Relaxed structures from a DFT study of Mo((CH3)3CN)2(N(CH3)2)2 adsorbed on Si-terminated tetragonal MoSi2(112) precovered with 4.8 Cl per nm²

They can include metastable forms and reference structures, such as a clean host or a free molecule. Learned potentials proposed many of the starting structures, and made any amorphous part.

A slab (Cl8Mo32Si80), relaxed in rev-vdW-DF2 with the first 64 atoms held:
120
Lattice="12.8556 0 0 -0.0108 12.8556 0 0 0 25" pbc="T T F"
Si 0.033 0.033 6
Si 6.461 0.033 6
Si 3.244 3.247 6
Si 9.672 3.247 6
Si 0.028 6.461 6
Si 6.456 6.461 6
Si 3.239 9.675 6
Si 9.667 9.675 6
Si 4.03 0.817 6.673
Si 10.458 0.817 6.673
Si 0.814 4.031 6.673
Si 7.242 4.031 6.673
Si 4.025 7.245 6.673
Si 10.453 7.245 6.673
Si 0.808 10.459 6.673
Si 7.236 10.459 6.673
Mo 1.63 1.631 7.321
Mo 8.058 1.631 7.321
Mo 4.841 4.845 7.321
Mo 11.269 4.845 7.321
Mo 1.624 8.059 7.321
Mo 8.052 8.059 7.321
Mo 4.836 11.273 7.321
Mo 11.263 11.273 7.321
Si 5.657 2.445 7.968
Si 12.085 2.445 7.968
Si 2.44 5.659 7.968
Si 8.868 5.659 7.968
Si 5.652 8.873 7.968
Si 12.079 8.873 7.968
Si 2.435 12.087 7.968
Si 8.863 12.087 7.968
Si 0.015 0.015 8.641
Si 6.443 0.015 8.641
Si 3.226 3.229 8.641
Si 9.654 3.229 8.641
Si 0.01 6.443 8.641
Si 6.438 6.443 8.641
Si 3.221 9.657 8.641
Si 9.649 9.657 8.641
Mo 4.042 0.829 9.289
Mo 10.47 0.829 9.289
Mo 0.826 4.043 9.289
Mo 7.253 4.043 9.289
Mo 4.037 7.257 9.289
Mo 10.465 7.257 9.289
Mo 0.82 10.471 9.289
Mo 7.248 10.471 9.289
Si 1.642 1.643 9.937
Si 8.069 1.643 9.937
Si 4.853 4.857 9.937
Si 11.281 4.857 9.937
Si 1.636 8.071 9.937
Si 8.064 8.071 9.937
Si 4.847 11.285 9.937
Si 11.275 11.285 9.937
Si 5.639 2.427 10.609
Si 12.066 2.427 10.609
Si 2.422 5.641 10.609
Si 8.85 5.641 10.609
Si 5.633 8.855 10.609
Si 12.061 8.855 10.609
Si 2.417 12.069 10.609
Si 8.845 12.069 10.609
Mo 0.014 0.015 11.249
Mo 6.442 0.015 11.249
Mo 3.227 3.229 11.249
Mo 9.654 3.229 11.249
Mo 0.009 6.442 11.249
Mo 6.437 6.442 11.249
Mo 3.221 9.657 11.25
Mo 9.649 9.657 11.25
Si 4.022 0.813 11.861
Si 10.45 0.813 11.862
Si 0.808 4.024 11.862
Si 7.236 4.024 11.862
Si 4.017 7.24 11.862
Si 10.445 7.24 11.861
Si 0.803 10.452 11.861
Si 7.231 10.452 11.861
Si 1.635 1.638 12.765
Si 8.063 1.638 12.763
Si 4.846 4.851 12.767
Si 11.274 4.852 12.767
Si 1.63 8.065 12.764
Si 8.058 8.066 12.766
Si 4.841 11.28 12.769
Si 11.269 11.279 12.768
Mo 5.628 2.416 13.133
Mo 12.056 2.416 13.133
Mo 2.411 5.63 13.133
Mo 8.839 5.63 13.133
Mo 5.622 8.844 13.133
Mo 12.05 8.844 13.133
Mo 2.406 12.058 13.133
Mo 8.834 12.058 13.133
Si 0.048 0.049 13.842
Si 6.476 0.049 13.842
Si 3.256 3.26 13.841
Si 9.685 3.261 13.842
Si 0.042 6.476 13.841
Si 6.47 6.476 13.842
Si 3.252 9.688 13.842
Si 9.678 9.687 13.841
Si 3.987 0.762 14.467
Si 10.415 0.762 14.467
Si 0.759 3.986 14.469
Si 7.189 3.985 14.467
Si 3.983 7.189 14.467
Si 10.41 7.19 14.467
Si 0.755 10.415 14.466
Si 7.182 10.415 14.467
Cl 3.984 0.771 16.554
Cl 10.411 0.772 16.554
Cl 0.768 3.985 16.555
Cl 7.196 3.985 16.555
Cl 3.979 7.199 16.555
Cl 10.408 7.198 16.555
Cl 0.761 10.414 16.553
Cl 7.189 10.413 16.555

A slab (Cl8Mo32Si80), relaxed in rev-vdW-DF2 with the first 64 atoms held:
120
Lattice="12.8556 0 0 -0.0108 12.8556 0 0 0 25" pbc="T T F"
Si 0.033 0.033 6
Si 6.461 0.033 6
Si 3.244 3.247 6
Si 9.672 3.247 6
Si 0.028 6.461 6
Si 6.456 6.461 6
Si 3.239 9.675 6
Si 9.667 9.675 6
Si 4.03 0.817 6.673
Si 10.458 0.817 6.673
Si 0.814 4.031 6.673
Si 7.242 4.031 6.673
Si 4.025 7.245 6.673
Si 10.453 7.245 6.673
Si 0.808 10.459 6.673
Si 7.236 10.459 6.673
Mo 1.63 1.631 7.321
Mo 8.058 1.631 7.321
Mo 4.841 4.845 7.321
Mo 11.269 4.845 7.321
Mo 1.624 8.059 7.321
Mo 8.052 8.059 7.321
Mo 4.836 11.273 7.321
Mo 11.263 11.273 7.321
Si 5.657 2.445 7.968
Si 12.085 2.445 7.968
Si 2.44 5.659 7.968
Si 8.868 5.659 7.968
Si 5.652 8.873 7.968
Si 12.079 8.873 7.968
Si 2.435 12.087 7.968
Si 8.863 12.087 7.968
Si 0.015 0.015 8.641
Si 6.443 0.015 8.641
Si 3.226 3.229 8.641
Si 9.654 3.229 8.641
Si 0.01 6.443 8.641
Si 6.438 6.443 8.641
Si 3.221 9.657 8.641
Si 9.649 9.657 8.641
Mo 4.042 0.829 9.289
Mo 10.47 0.829 9.289
Mo 0.826 4.043 9.289
Mo 7.253 4.043 9.289
Mo 4.037 7.257 9.289
Mo 10.465 7.257 9.289
Mo 0.82 10.471 9.289
Mo 7.248 10.471 9.289
Si 1.642 1.643 9.937
Si 8.069 1.643 9.937
Si 4.853 4.857 9.937
Si 11.281 4.857 9.937
Si 1.636 8.071 9.937
Si 8.064 8.071 9.937
Si 4.847 11.285 9.937
Si 11.275 11.285 9.937
Si 5.639 2.427 10.609
Si 12.066 2.427 10.609
Si 2.422 5.641 10.609
Si 8.85 5.641 10.609
Si 5.633 8.855 10.609
Si 12.061 8.855 10.609
Si 2.417 12.069 10.609
Si 8.845 12.069 10.609
Mo 0.016 0.012 11.249
Mo 6.441 0.013 11.245
Mo 3.23 3.236 11.249
Mo 9.656 3.23 11.245
Mo 0.015 6.441 11.249
Mo 6.447 6.449 11.24
Mo 3.224 9.657 11.252
Mo 9.647 9.652 11.257
Si 4 7.279 11.838
Si 4.025 0.805 11.857
Si 10.455 0.809 11.859
Si 0.808 4.026 11.858
Si 7.234 4.056 11.877
Si 10.44 7.24 11.872
Si 0.802 10.446 11.861
Si 7.236 10.45 11.866
Si 8.074 1.638 12.75
Si 4.874 4.789 12.668
Si 8.026 8.032 12.701
Si 1.644 1.636 12.771
Si 11.273 4.85 12.753
Si 1.638 8.064 12.786
Si 4.844 11.28 12.769
Si 11.273 11.272 12.788
Mo 5.631 2.403 13.129
Mo 12.06 2.413 13.129
Mo 8.835 5.616 13.147
Mo 12.053 8.841 13.13
Mo 2.405 12.059 13.127
Mo 8.838 12.066 13.126
Mo 2.407 5.604 13.15
Mo 5.63 8.857 13.151
Si 0.059 0.035 13.84
Si 6.482 0.052 13.831
Si 3.277 3.239 13.84
Si 9.719 3.237 13.835
Si 0.054 6.462 13.832
Si 9.675 9.669 13.841
Si 3.287 9.68 13.867
Si 4.36 6.823 14.171
Si 6.774 6.641 14.346
Si 3.983 0.749 14.462
Si 10.455 0.722 14.467
Si 7.316 3.823 14.465
Si 0.794 3.922 14.467
Si 10.486 7.109 14.485
Si 0.832 10.355 14.461
Si 7.186 10.469 14.474
Cl 6.944 7.094 16.398
Cl 3.994 0.758 16.548
Cl 7.338 3.618 16.541
Cl 0.791 10.356 16.549
Cl 10.45 0.736 16.553
Cl 0.818 3.931 16.553
Cl 10.602 7.137 16.568
Cl 7.173 10.626 16.554

A slab (Cl8Mo32Si80), relaxed in rev-vdW-DF2 with the first 64 atoms held:
120
Lattice="12.8556 0 0 -0.0108 12.8556 0 0 0 25" pbc="T T F"
Si 0.033 0.033 6
Si 6.461 0.033 6
Si 3.244 3.247 6
Si 9.672 3.247 6
Si 0.028 6.461 6
Si 6.456 6.461 6
Si 3.239 9.675 6
Si 9.667 9.675 6
Si 4.03 0.817 6.673
Si 10.458 0.817 6.673
Si 0.814 4.031 6.673
Si 7.242 4.031 6.673
Si 4.025 7.245 6.673
Si 10.453 7.245 6.673
Si 0.808 10.459 6.673
Si 7.236 10.459 6.673
Mo 1.63 1.631 7.321
Mo 8.058 1.631 7.321
Mo 4.841 4.845 7.321
Mo 11.269 4.845 7.321
Mo 1.624 8.059 7.321
Mo 8.052 8.059 7.321
Mo 4.836 11.273 7.321
Mo 11.263 11.273 7.321
Si 5.657 2.445 7.968
Si 12.085 2.445 7.968
Si 2.44 5.659 7.968
Si 8.868 5.659 7.968
Si 5.652 8.873 7.968
Si 12.079 8.873 7.968
Si 2.435 12.087 7.968
Si 8.863 12.087 7.968
Si 0.015 0.015 8.641
Si 6.443 0.015 8.641
Si 3.226 3.229 8.641
Si 9.654 3.229 8.641
Si 0.01 6.443 8.641
Si 6.438 6.443 8.641
Si 3.221 9.657 8.641
Si 9.649 9.657 8.641
Mo 4.042 0.829 9.289
Mo 10.47 0.829 9.289
Mo 0.826 4.043 9.289
Mo 7.253 4.043 9.289
Mo 4.037 7.257 9.289
Mo 10.465 7.257 9.289
Mo 0.82 10.471 9.289
Mo 7.248 10.471 9.289
Si 1.642 1.643 9.937
Si 8.069 1.643 9.937
Si 4.853 4.857 9.937
Si 11.281 4.857 9.937
Si 1.636 8.071 9.937
Si 8.064 8.071 9.937
Si 4.847 11.285 9.937
Si 11.275 11.285 9.937
Si 5.639 2.427 10.609
Si 12.066 2.427 10.609
Si 2.422 5.641 10.609
Si 8.85 5.641 10.609
Si 5.633 8.855 10.609
Si 12.061 8.855 10.609
Si 2.417 12.069 10.609
Si 8.845 12.069 10.609
Mo 3.23 3.237 11.23
Mo 9.652 9.653 11.249
Mo 0.023 0.032 11.268
Mo 6.443 0.018 11.254
Mo 9.674 3.224 11.253
Mo 0.015 6.443 11.251
Mo 6.438 6.433 11.258
Mo 3.219 9.662 11.252
Si 4.021 0.849 11.857
Si 10.45 0.826 11.869
Si 7.234 4.025 11.864
Si 0.771 4.086 11.855
Si 4.03 7.237 11.866
Si 10.449 7.231 11.857
Si 0.809 10.441 11.854
Si 7.236 10.444 11.857
Si 1.663 1.542 12.63
Si 4.82 4.82 12.648
Si 4.861 11.258 12.727
Si 11.272 11.256 12.741
Si 8.059 1.621 12.763
Si 11.284 4.858 12.771
Si 1.636 8.055 12.767
Si 8.064 8.051 12.794
Mo 8.849 5.628 13.129
Mo 5.631 8.845 13.127
Mo 12.053 8.843 13.123
Mo 8.837 12.041 13.123
Mo 5.627 2.405 13.164
Mo 12.024 2.39 13.227
Mo 2.436 5.639 13.156
Mo 2.406 12.03 13.175
Si 9.673 3.235 13.807
Si 6.47 6.444 13.846
Si 3.27 9.659 13.836
Si 9.703 9.66 13.845
Si 0.04 12.822 13.841
Si 0.098 6.461 13.88
Si 6.524 12.836 13.858
Si 1.425 3.468 14.063
Si 4.138 0.623 14.283
Si 10.514 7.131 14.45
Si 10.527 0.518 14.465
Si 3.733 3.516 14.46
Si 7.318 3.865 14.478
Si 4.001 7.217 14.48
Si 0.792 10.313 14.477
Si 7.284 10.303 14.463
Cl 12.817 3.105 15.644
Cl 10.487 0.627 16.549
Cl 3.847 3.74 16.541
Cl 10.436 7.095 16.538
Cl 7.448 3.892 16.563
Cl 4.007 7.349 16.564
Cl 0.806 10.342 16.565
Cl 7.267 10.318 16.553

A slab (C12Cl8H30Mo33N4Si80), relaxed in rev-vdW-DF2 with the first 64 atoms held:
167
Lattice="12.8556 0 0 -0.0108 12.8556 0 0 0 30" pbc="T T F"
Si 0.033 0.033 6
Si 6.461 0.033 6
Si 3.244 3.247 6
Si 9.672 3.247 6
Si 0.028 6.461 6
Si 6.456 6.461 6
Si 3.239 9.675 6
Si 9.667 9.675 6
Si 4.03 0.817 6.673
Si 10.458 0.817 6.673
Si 0.814 4.031 6.673
Si 7.242 4.031 6.673
Si 4.025 7.245 6.673
Si 10.453 7.245 6.673
Si 0.808 10.459 6.673
Si 7.236 10.459 6.673
Mo 1.63 1.631 7.321
Mo 8.058 1.631 7.321
Mo 4.841 4.845 7.321
Mo 11.269 4.845 7.321
Mo 1.624 8.059 7.321
Mo 8.052 8.059 7.321
Mo 4.836 11.273 7.321
Mo 11.263 11.273 7.321
Si 5.657 2.445 7.968
Si 12.085 2.445 7.968
Si 2.44 5.659 7.968
Si 8.868 5.659 7.968
Si 5.652 8.873 7.968
Si 12.079 8.873 7.968
Si 2.435 12.087 7.968
Si 8.863 12.087 7.968
Si 0.015 0.015 8.641
Si 6.443 0.015 8.641
Si 3.226 3.229 8.641
Si 9.654 3.229 8.641
Si 0.01 6.443 8.641
Si 6.438 6.443 8.641
Si 3.221 9.657 8.641
Si 9.649 9.657 8.641
Mo 4.042 0.829 9.289
Mo 10.47 0.829 9.289
Mo 0.826 4.043 9.289
Mo 7.253 4.043 9.289
Mo 4.037 7.257 9.289
Mo 10.465 7.257 9.289
Mo 0.82 10.471 9.289
Mo 7.248 10.471 9.289
Si 1.642 1.643 9.937
Si 8.069 1.643 9.937
Si 4.853 4.857 9.937
Si 11.281 4.857 9.937
Si 1.636 8.071 9.937
Si 8.064 8.071 9.937
Si 4.847 11.285 9.937
Si 11.275 11.285 9.937
Si 5.639 2.427 10.609
Si 12.066 2.427 10.609
Si 2.422 5.641 10.609
Si 8.85 5.641 10.609
Si 5.633 8.855 10.609
Si 12.061 8.855 10.609
Si 2.417 12.069 10.609
Si 8.845 12.069 10.609
Mo 0.018 0.031 11.224
Mo 3.23 3.219 11.237
Mo 3.227 9.665 11.226
Mo 6.463 0.002 11.259
Mo 9.664 3.241 11.27
Mo 6.452 6.446 11.274
Mo 0.002 6.454 11.275
Mo 9.665 9.661 11.274
Si 7.239 4.019 11.84
Si 4.035 0.816 11.856
Si 10.415 0.869 11.859
Si 0.821 4.007 11.858
Si 10.453 7.24 11.878
Si 4.015 7.274 11.861
Si 7.234 10.463 11.873
Si 0.772 10.55 11.869
Si 1.621 1.592 12.63
Si 1.673 7.948 12.62
Si 4.817 11.238 12.602
Si 11.303 11.162 12.636
Si 11.277 4.806 12.721
Si 8.04 8.023 12.737
Si 8.087 1.639 12.816
Si 4.865 4.849 12.771
Mo 5.633 2.424 13.107
Mo 2.43 5.597 13.104
Mo 2.452 12.069 13.15
Mo 12.098 2.419 13.181
Mo 8.833 5.607 13.223
Mo 5.611 8.832 13.165
Mo 12.033 8.799 13.228
Mo 8.802 12.037 13.212
Si 6.447 0.016 13.811
Si 3.295 3.203 13.793
Si 0.097 6.363 13.847
Si 9.661 9.599 13.812
Si 9.763 3.207 13.923
Si 6.486 6.444 13.883
Si 11.148 0.214 14.035
Si 1.529 9.865 14.004
Si 7.333 3.839 14.364
Si 10.602 6.87 14.445
Si 4.08 7.038 14.398
Si 0.598 0.245 14.481
Si 4.11 0.708 14.468
Si 0.958 3.847 14.461
Si 3.81 10.019 14.503
Si 7.336 10.156 14.455
Cl 0.038 9.649 15.606
Cl 9.69 12.611 15.649
N 7.288 3.889 16.237
H 6.736 1.829 16.306
H 5.161 3.672 16.287
N 10.51 6.897 16.317
H 5.75 5.362 16.401
H 8.495 2.142 16.472
Cl 3.631 7.008 16.467
H 9.02 8.413 16.491
H 10.698 9.03 16.465
Cl 0.68 0.319 16.591
Cl 4.153 0.963 16.573
Cl 1.315 3.963 16.571
Cl 3.853 10.398 16.569
Cl 7.328 10.392 16.574
C 7.495 2.5 16.74
C 5.942 4.328 16.704
Mo 8.913 5.337 16.707
H 12.124 5.557 16.688
H 12.587 7.286 16.665
C 10.045 8.22 16.819
C 11.808 6.567 16.964
H 12.072 2.732 17.291
H 10.693 1.61 17.382
N 9.868 4.184 17.605
H 7.371 2.498 17.831
H 5.909 4.263 17.802
N 7.999 6.304 17.848
H 10.073 8.204 17.913
C 11.33 2.291 17.962
H 6.024 8.06 17.995
H 11.684 6.621 18.055
H 5.337 6.509 18.537
C 10.487 3.371 18.645
H 11.862 1.698 18.721
C 6.015 7.325 18.811
H 12.225 4.669 18.935
H 8.927 1.878 19.001
H 8.279 8.815 18.975
C 7.429 6.798 19.095
C 9.436 2.685 19.541
C 11.381 4.277 19.515
H 5.618 7.813 19.715
C 8.287 7.951 19.65
H 6.839 4.8 19.76
H 9.323 7.626 19.828
H 8.691 3.389 19.924
H 10.806 5.116 19.935
C 7.38 5.677 20.141
H 11.786 3.681 20.344
H 9.959 2.232 20.395
H 8.395 5.372 20.432
H 7.857 8.263 20.613
H 6.858 6.038 21.039

A slab (C12Cl8H30Mo33N4Si80), relaxed in rev-vdW-DF2 with the first 64 atoms held:
167
Lattice="12.8556 0 0 -0.0108 12.8556 0 0 0 30" pbc="T T F"
Si 0.033 0.033 6
Si 6.461 0.033 6
Si 3.244 3.247 6
Si 9.672 3.247 6
Si 0.028 6.461 6
Si 6.456 6.461 6
Si 3.239 9.675 6
Si 9.667 9.675 6
Si 4.03 0.817 6.673
Si 10.458 0.817 6.673
Si 0.814 4.031 6.673
Si 7.242 4.031 6.673
Si 4.025 7.245 6.673
Si 10.453 7.245 6.673
Si 0.808 10.459 6.673
Si 7.236 10.459 6.673
Mo 1.63 1.631 7.321
Mo 8.058 1.631 7.321
Mo 4.841 4.845 7.321
Mo 11.269 4.845 7.321
Mo 1.624 8.059 7.321
Mo 8.052 8.059 7.321
Mo 4.836 11.273 7.321
Mo 11.263 11.273 7.321
Si 5.657 2.445 7.968
Si 12.085 2.445 7.968
Si 2.44 5.659 7.968
Si 8.868 5.659 7.968
Si 5.652 8.873 7.968
Si 12.079 8.873 7.968
Si 2.435 12.087 7.968
Si 8.863 12.087 7.968
Si 0.015 0.015 8.641
Si 6.443 0.015 8.641
Si 3.226 3.229 8.641
Si 9.654 3.229 8.641
Si 0.01 6.443 8.641
Si 6.438 6.443 8.641
Si 3.221 9.657 8.641
Si 9.649 9.657 8.641
Mo 4.042 0.829 9.289
Mo 10.47 0.829 9.289
Mo 0.826 4.043 9.289
Mo 7.253 4.043 9.289
Mo 4.037 7.257 9.289
Mo 10.465 7.257 9.289
Mo 0.82 10.471 9.289
Mo 7.248 10.471 9.289
Si 1.642 1.643 9.937
Si 8.069 1.643 9.937
Si 4.853 4.857 9.937
Si 11.281 4.857 9.937
Si 1.636 8.071 9.937
Si 8.064 8.071 9.937
Si 4.847 11.285 9.937
Si 11.275 11.285 9.937
Si 5.639 2.427 10.609
Si 12.066 2.427 10.609
Si 2.422 5.641 10.609
Si 8.85 5.641 10.609
Si 5.633 8.855 10.609
Si 12.061 8.855 10.609
Si 2.417 12.069 10.609
Si 8.845 12.069 10.609
Mo 0.018 0.032 11.241
Mo 3.225 3.218 11.248
Mo 6.462 0.001 11.267
Mo 9.683 3.236 11.263
Mo 0.01 6.456 11.254
Mo 6.442 6.457 11.276
Mo 3.223 9.662 11.297
Mo 9.661 9.662 11.274
Si 4.023 7.246 11.837
Si 0.787 10.52 11.838
Si 4.034 0.813 11.854
Si 10.394 0.886 11.862
Si 0.816 4.024 11.855
Si 7.245 4.005 11.853
Si 10.452 7.23 11.854
Si 7.236 10.461 11.873
Si 1.618 1.612 12.599
Si 11.302 11.097 12.585
Si 4.854 4.832 12.703
Si 11.3 4.821 12.668
Si 1.652 8.028 12.717
Si 8.057 8.026 12.729
Si 4.852 11.273 12.713
Si 8.074 1.621 12.824
Mo 5.628 2.426 13.118
Mo 2.436 5.624 13.102
Mo 8.84 5.621 13.116
Mo 12.136 2.414 13.249
Mo 5.623 8.805 13.245
Mo 12.039 8.783 13.231
Mo 8.799 12.03 13.21
Mo 2.424 12.077 13.177
Si 6.45 0.025 13.833
Si 3.315 3.2 13.817
Si 9.509 3.327 13.838
Si 0.113 6.362 13.819
Si 9.661 9.572 13.823
Si 11.239 0.103 13.929
Si 6.525 6.406 13.887
Si 3.396 9.667 13.912
Si 1.142 10.149 14.204
Si 10.644 6.789 14.438
Si 4.149 6.951 14.358
Si 0.629 0.373 14.517
Si 4.122 0.688 14.464
Si 1.061 3.854 14.451
Si 7.193 3.917 14.47
Si 7.344 10.141 14.452
Cl 10.897 2.988 15.481
Cl 9.758 12.724 15.581
Cl 12.665 9.59 15.818
H 1.994 6.606 16.238
N 4.084 7.035 16.229
H 3.761 4.923 16.262
H 2.404 8.347 16.327
N 7.27 10.106 16.328
Cl 0.584 0.561 16.622
Cl 4.204 0.996 16.581
Cl 7.414 3.726 16.594
Cl 1.016 4.028 16.567
H 5.455 5.429 16.572
Cl 10.819 6.781 16.559
H 8.796 8.632 16.559
H 9.379 10.328 16.621
H 5.928 11.745 16.566
C 2.692 7.345 16.66
Mo 5.589 8.613 16.684
H 7.656 12.187 16.683
C 4.405 5.674 16.75
C 8.563 9.645 16.906
C 6.909 11.419 16.93
H 2.751 11.58 17.193
N 4.497 9.639 17.58
H 1.802 10.115 17.581
H 4.2 5.65 17.828
H 2.643 7.287 17.755
N 6.506 7.674 17.846
H 8.482 9.635 18.002
C 2.465 10.886 17.992
H 6.867 11.307 18.021
H 8.411 5.846 18.164
C 3.703 10.252 18.639
H 4.799 12.147 18.643
H 9.135 7.387 18.681
H 1.897 11.453 18.746
H 6.08 5.225 19.025
C 8.409 6.611 18.951
C 7.004 7.205 19.134
H 2.54 8.5 19.26
C 4.535 11.343 19.339
C 6.063 6.11 19.673
C 3.265 9.206 19.681
H 5.031 6.479 19.761
H 7.718 9.171 19.791
H 5.449 10.927 19.784
H 8.734 6.149 19.895
C 7.058 8.367 20.141
H 4.119 8.641 20.075
H 3.924 11.778 20.144
H 6.062 8.789 20.321
H 2.778 9.726 20.518
H 6.412 5.813 20.673
H 7.455 7.996 21.098

A slab (C12Cl8H30Mo33N4Si80), relaxed in rev-vdW-DF2 with the first 64 atoms held:
167
Lattice="12.8556 0 0 -0.0108 12.8556 0 0 0 30" pbc="T T F"
Si 0.033 0.033 6
Si 6.461 0.033 6
Si 3.244 3.247 6
Si 9.672 3.247 6
Si 0.028 6.461 6
Si 6.456 6.461 6
Si 3.239 9.675 6
Si 9.667 9.675 6
Si 4.03 0.817 6.673
Si 10.458 0.817 6.673
Si 0.814 4.031 6.673
Si 7.242 4.031 6.673
Si 4.025 7.245 6.673
Si 10.453 7.245 6.673
Si 0.808 10.459 6.673
Si 7.236 10.459 6.673
Mo 1.63 1.631 7.321
Mo 8.058 1.631 7.321
Mo 4.841 4.845 7.321
Mo 11.269 4.845 7.321
Mo 1.624 8.059 7.321
Mo 8.052 8.059 7.321
Mo 4.836 11.273 7.321
Mo 11.263 11.273 7.321
Si 5.657 2.445 7.968
Si 12.085 2.445 7.968
Si 2.44 5.659 7.968
Si 8.868 5.659 7.968
Si 5.652 8.873 7.968
Si 12.079 8.873 7.968
Si 2.435 12.087 7.968
Si 8.863 12.087 7.968
Si 0.015 0.015 8.641
Si 6.443 0.015 8.641
Si 3.226 3.229 8.641
Si 9.654 3.229 8.641
Si 0.01 6.443 8.641
Si 6.438 6.443 8.641
Si 3.221 9.657 8.641
Si 9.649 9.657 8.641
Mo 4.042 0.829 9.289
Mo 10.47 0.829 9.289
Mo 0.826 4.043 9.289
Mo 7.253 4.043 9.289
Mo 4.037 7.257 9.289
Mo 10.465 7.257 9.289
Mo 0.82 10.471 9.289
Mo 7.248 10.471 9.289
Si 1.642 1.643 9.937
Si 8.069 1.643 9.937
Si 4.853 4.857 9.937
Si 11.281 4.857 9.937
Si 1.636 8.071 9.937
Si 8.064 8.071 9.937
Si 4.847 11.285 9.937
Si 11.275 11.285 9.937
Si 5.639 2.427 10.609
Si 12.066 2.427 10.609
Si 2.422 5.641 10.609
Si 8.85 5.641 10.609
Si 5.633 8.855 10.609
Si 12.061 8.855 10.609
Si 2.417 12.069 10.609
Si 8.845 12.069 10.609
Mo 3.228 9.665 11.222
Mo 9.679 9.651 11.248
Mo 0.025 0.048 11.253
Mo 6.463 0.028 11.252
Mo 3.229 3.227 11.259
Mo 9.676 3.241 11.292
Mo 0.003 6.445 11.287
Mo 6.458 6.45 11.261
Si 7.226 10.434 11.847
Si 0.787 10.552 11.836
Si 4.034 0.827 11.88
Si 10.49 0.825 11.942
Si 0.82 4.004 11.886
Si 7.174 4.1 11.857
Si 4.008 7.257 11.873
Si 10.46 7.256 11.857
Si 8.122 1.456 12.572
Si 11.274 4.815 12.598
Si 1.663 7.959 12.622
Si 4.821 11.231 12.615
Si 1.623 1.575 12.692
Si 8.066 8.065 12.704
Si 11.303 11.242 12.655
Si 4.831 4.837 12.775
Mo 2.399 5.618 13.146
Mo 5.607 8.84 13.114
Mo 8.854 11.979 13.14
Mo 5.589 2.385 13.197
Mo 12.061 8.857 13.192
Mo 2.455 12.049 13.165
Mo 8.905 5.641 13.261
Mo 12.044 2.38 13.356
Si 3.239 3.182 13.804
Si 6.294 6.539 13.813
Si 9.69 9.641 13.786
Si 6.565 12.77 13.807
Si 0.029 6.384 13.869
Si 7.905 3.321 13.964
Si 1.44 9.901 14.025
Si 0.281 12.853 14.262
Si 10.144 3.681 14.44
Si 10.559 7.216 14.439
Si 7.322 10.134 14.445
Si 4.37 0.355 14.479
Si 0.979 3.854 14.547
Si 4.013 7.076 14.494
Si 3.723 9.883 14.452
Si 10.675 0.198 14.557
Cl 6.295 3.206 15.529
Cl 7.641 6.229 15.506
Cl 0.092 9.337 15.647
H 2.357 1.69 15.808
Mo 12.023 2.164 15.875
N 0.593 0.545 16.11
H 8.094 0.248 16.279
N 10.691 0.737 16.279
N 0.61 3.523 16.255
N 10.447 3.669 16.293
H 11.684 5.387 16.322
H 2.574 12.836 16.305
C 1.976 0.879 16.434
H 10.066 10.95 16.435
H 8.781 2.403 16.545
H 3.244 4.337 16.467
Cl 10.292 7.92 16.468
Cl 7.232 9.944 16.535
Cl 4.953 0.483 16.57
H 1.358 6.117 16.596
Cl 4.315 6.938 16.588
Cl 3.695 10.215 16.554
H 12.237 11.756 16.659
H 8.486 4.115 16.945
C 10.88 4.93 16.902
H 1.121 11.531 16.92
C 9.211 3.29 17.001
H 10.027 5.613 16.956
C 0.29 12.25 16.985
C 8.43 0.275 17.326
C 9.964 0.062 17.431
H 3.128 2.829 17.414
C 2.831 3.881 17.378
C 10.161 11.382 17.443
H 2.039 1.167 17.494
C 1.304 4.098 17.46
C 1.108 5.63 17.551
H 8.094 1.21 17.783
H 0.095 5.923 17.844
H 7.898 12.319 17.846
H 11.224 4.744 17.93
H 11.119 11.075 17.875
H 0.206 12.575 18.032
H 9.426 3.105 18.063
H 9.377 10.922 18.056
H 3.304 4.394 18.228
H 1.8 6.03 18.305
H 0.962 2.343 18.726
C 0.76 3.425 18.726
C 10.466 0.617 18.772
H 10.39 1.71 18.828
H 12.53 3.57 18.83
H 11.508 0.336 18.968
H 9.85 0.198 19.583
H 1.242 3.855 19.617
